Computed values

Formula; Symmetry; Case; Functional; Result
NaAlSbH; P6₃mc; constrained to the NaAlAsH lattice; r²SCAN; minimum optical phonon frequency ω_min at the Γ point (imaginary modes negative) 60.63 1/cm
Cu₂In₃; P3̄m1; constrained to the Ni₂In₃ lattice; PET-OMat-S (machine-learned potential); minimum optical phonon frequency ω_min at the Γ point (imaginary modes negative) 85.30 1/cm
LaPdAuZn; R3m; -; HSE06; minimum optical phonon frequency ω_min at the Γ point (imaginary modes negative) 78.37 1/cm
Ca₂SrZr₂O₇; I4/mmm; -; r2SCAN+D3(BJ); "minimum optical phonon frequency ω_min at the Γ point (imaginary modes negative) -121.2 1/cm; mean clamped-ion dielectric constant 4.012; directionally averaged long-wavelength refractive index 2.003; n_e − n_o 0.034"
NiCuBi₂; P3̄m1; -; GAM; minimum optical phonon frequency ω_min at the Γ point (imaginary modes negative) 63.53 1/cm
ZrCuSiAs-type CeCuOSe; P4/nmm; on the lattice of CeCuOTe; MACE-MPA-0 (machine-learned potential); minimum optical phonon frequency ω_min at the Γ point (imaginary modes negative) 37.20 1/cm
ordered ZnS₀.₂₅Se₀.₇₅; P4̄m2; -; PBEsol; "minimum optical phonon frequency ω_min at the Γ point (imaginary modes negative) 59.90 1/cm; mean phonon thermal conductivity κ_ph at a temperature of 300 K 15.70 W m-1 K-1; in-plane (⊥ c) lattice thermal conductivity at 300 K 16.50 W m-1 K-1; c-axis component of the lattice thermal conductivity tensor at 300 K 14.11 W m-1 K-1; Tr(κ_L)/3 at 300 K with zero isotopic mass variance 16.31 W m-1 K-1"
MnSTe; F4̄3m; constrained to the ReSTe lattice; PBEsol; minimum optical phonon frequency ω_min at the Γ point (imaginary modes negative) 88.56 1/cm